First-principles data

Task: estimate the r2SCAN result for an O atom (bonded to 1 In, 1 Ga and 1 Zn; 2.98 Å from the defect) at an O vacancy holding one H (charge -1; as H on metal; the missing O was bonded to 1 In, 2 Ga and 1 Zn; nearest metals Zn at 1.8 Å, Ga at 2.2 Å, Ga at 2.4 Å, In at 2.5 Å and Ga at 2.9 Å) in InGaZnO₄ in the amorphous state (remark: such values missed their lab check; a learned potential made the glass; it may ionize in a larger cell; metals trap two of the electrons, and in HSE06 such forms are almost never as stable as charge +1; includes a lasting rearrangement of the glass).
Answer: ¹⁷O quadrupole coupling C_Q (eQV_zz/h) 5.16 MHz and asymmetry parameter η of the electric field gradient tensor 0.51